r2SCAN+rVV10 gives K₂HfSe₃ (space group C2/c, #15) a total magnetic moment per atom of 0.00 μB per atom.

r2SCAN+rVV10 gives CsTaSeF4 (space group P4) a total magnetic moment per atom of 0.00 μB per atom.

optB86b-vdW predicts that PbHSeBr (space group C2/m, #12) has a total magnetic moment per atom of 0.00 μB per atom.

r2SCAN+rVV10 gives GeTe2 (space group I-42d) a total magnetic moment per atom of 0.00 μB per atom.

r2SCAN meta-GGA predicts that NbRhGe (space group F4̄3m, #216) has a total magnetic moment per atom of 0.00 μB per atom.

r2SCAN meta-GGA gives Y4Sb3 (space group I-43d) a total magnetic moment per atom of 0.38 μB per atom.

DFT (PBEsol) predicts that ThPtBi (space group F4̄3m, #216) has a total magnetic moment per atom of 0.00 μB per atom.

r2SCAN+rVV10 gives KBr₄Cl (space group Cmcm, #63) a total magnetic moment per atom of 0.00 μB per atom.